First-principles data

DFT (r2SCAN) predicts that orthorhombic Y8C2BiP3 (Amm2, no. 38) has a density of 5.256 g/cm³, a mean distance to the nearest neighbour of 2.547 Å, a lattice constant a of 6.640 Å, a lattice constant b of 6.631 Å, a lattice constant c of 14.89 Å and a mean distance from the P site to its 9 nearest neighbours of 3.175 Å.
GLLB-SC predicts that trigonal W2Mo2SSe7 (P3m1, no. 156) has an electron effective mass of 0.65 m_e.